Calculated properties

Crystal  Symmetry  Case  experiment  Method  Remark  Result
ZrSe₂S  P2₁/m  -  -  HSE06+D3  -  computed min. direct gap 1.20 eV; theoretical density 5.42 g/cm^3; E_compound − E_competing phases 39 meV atom⁻¹
Hg₂Ca  P6/mmm  -  -  r2SCAN  -  electrical resistivity of a square nanowire 8 nm wide at 300 K (r2SCAN) 28.5 μΩ-cm
NaNO  C2/m  -  -  vdW-DF-cx  -  magnetization M 0.00 Bohr magnetons per atom
Cu3Au-type Pb₃Na  -  -  superconducting temperature = 5.6 K  anisotropic Eliashberg theory in PBEsol  -  anisotropic Eliashberg Tc 4.4 K
RuCuO₂  R-3m  -  -  r2SCAN  the magnetic order is undecided  largest site-resolved magnetic moment 0.73 μB; magnetic polarization J 0.26 T; absolute value of the spin polarization at EF 100 %; magnetic energy difference ΔE = E_other − EFM (lowest-energy other order) 3 meV per magnetic atom
sodium hexafluoroantimonate  R-3  -  -  r²SCAN+rVV10  -  magnetization M 0.00 Bohr magnetons per atom
SnCd₂Se₄  I-4  -  -  r²SCAN+rVV10  -  theoretical density 5.55 g/cm^3; E_compound − E_competing phases 13 meV atom⁻¹; atomisation energy per atom 3.01 eV per atom
Sr2Au2O5  P42/m  -  -  HSE06  -  computed bandgap 0.75 eV
CuTeS  P2₁3  -  -  r2SCAN  -  localized surface plasmon resonance quality factor −ε1/ε2 at 633 nm 0.00; optical reflectance for 633 nm light 38 %
orthorhombic calcium titanate  -  -  -  r²SCAN+U  -  magnetization M 0.00 Bohr magnetons per atom
LiCdGaF6  P312  -  -  r2SCAN  -  cell volume per atom 11.8 Å3/atom
CaBaN  R3m  -  -  r2SCAN  -  magnetization M 0.00 Bohr magnetons per atom
Be₂SiS₄  I-42m  -  -  r²SCAN, quasi-harmonic to first order  -  r2SCAN-calculated average linear thermal expansivity at T = 300 K 7.5 ppm/K; average linear thermal expansion coefficient from 300 to 1000 K calculated with r2SCAN 9.3 ppm/K; r2SCAN Grüneisen parameter γ at 300 K 0.78
Zr₂Ca₂S₅  P-3m1  -  -  PBE  -  computed bandgap 0.00 eV
Ti₂K₁₂SiS₁₂  P-42₁c  gap: HSE06, wavelength: 589, thickness: 500  -  r²SCAN with independent particles and HSE06's gap, at 589 nm  -  refractive index at 589 nm (for photon energies below the direct gap) 2.00; Δn at 589 nm (for hν < direct Eg) 0.035
Na2CdSnS4  I-42m  -  -  r2SCAN  -  theoretical density 3.15 g/cm^3; E_compound − E_competing phases 50 meV atom⁻¹; atomisation energy per atom 3.22 eV per atom
InSCl  R-3m  -  -  rev-vdW-DF2  -  formation enthalpy -0.89 eV per atom
SrCd4  I4/mmm  -  -  r2SCAN  -  width of the hyperbolic energy window 0.00 eV; CIELAB chroma C*ab 19; lightness index L* 86; redness (a*) 3; CIELAB b* 19; smallest eigenvalue of the plasma frequency tensor 6.06 eV
MoTi₂  P-3m1  -  -  r2SCAN  -  largest site-resolved magnetic moment 0.37 μB; magnetic polarization J 0.00 T; absolute value of the spin polarization at EF 0.0 %; magnetic energy difference ΔE = E_other − EFM (lowest-energy other order) -6 meV per magnetic atom
TlNa₃Se  I4/mmm  -  -  r²SCAN+rVV10  -  theoretical density 4.46 g/cm^3; E_compound − E_competing phases 60 meV atom⁻¹; atomisation energy per atom 2.45 eV per atom; DOS at the Fermi level 0.13 per eV per atom
ZnLa₂SiO₆  R-3  temperature: 300, grain: 20  -  Boltzmann equation in PET-MAD, on a structure that the potential relaxed and DFT didn't  -  ratio of coherences' conductivity κC to total lattice thermal conductivity at 300 K (Boltzmann equation, machine-learned force field) 18 %; MLIP-BTE ratio of four-phonon to total scattering for heat-conducting modes at T = 300 K 12 %; κ-weighted median phonon MFP (MLIP, BTE, 300 K) 2.2 nm; orientationally averaged lattice thermal conductivity κ_lat with grain-boundary scattering (d = 20 nm, T = 300 K, ML potential, BTE) 2.33 W/(m K)
RuMg₂H₆  Fm-3m  -  -  r²SCAN+rVV10  -  cell volume per atom 7.9 Å3/atom
TaHg₂OF₅  P-1  -  -  r²SCAN+D4  -  cell volume per atom 17.0 Å3/atom
Tc₂ThSi₂  I4/mmm  species: Si  -  r2SCAN  -  energy released on reacting with solid Si 1.04 eV per Si atom; relative mass increase Δm/m0 for the first Si uptake step 2.3 %
NaHSe  P63mc  -  -  r2SCAN  -  magnetization M 0.00 Bohr magnetons per atom
Heusler ZnNi₂Ge  -  -  -  r²SCAN, from the Fermi surface  -  average unscreened plasma frequency 6.94 eV
Cd₂Pt₂Ba  I4/mmm  -  -  r²SCAN, from the optical spectrum  -  intraband plasma frequency 4.39 eV
RbPb2IO6  R3  -  -  r²SCAN+rVV10  without LO-TO splitting  highest-frequency Γ mode without LO–TO splitting 671 cm^-1
B2 tin antimonide  -  -  -  r2SCAN  -  magnetization M 0.00 Bohr magnetons per atom
Ti₅AuN₄  R-3m  -  -  r2SCAN  -  cell volume per atom 11.0 Å3/atom
Ca₂BaGeF₂  P-3m1  -  -  r2SCAN  -  high-frequency dielectric constant ε∞ (r2SCAN) 6.46
Os₂LaSi₂  I4/mmm  -  -  r²SCAN, from the Fermi surface  -  average unscreened plasma frequency 4.23 eV